Simulation summary

Cd2Zn5HgS2Te6 (Amm2) | TPSSh (remark: doubtful: it includes the strain energy of another functional's geometry) | enthalpy of mixing ΔH_mix from the Pmm2 end members CdHg3STe3 and CdZn3STe3 1.912 meV per atom
Cd2Hg5S2Te6Zn (Cm, #8) | DFT-HSE06 (remark: doubtful: it includes the strain energy of another functional's geometry) | enthalpy of mixing ΔH_mix from the Pmm2 end members CdHg3STe3 and CdZn3STe3 0.816 meV per atom
Cd2Hg3S2Te6Zn3 (C2, #5) | WC (remark: doubtful: it includes the strain energy of another functional's geometry) | enthalpy of mixing ΔH_mix from the Pmm2 end members CdHg3STe3 and CdZn3STe3 2.164 meV per atom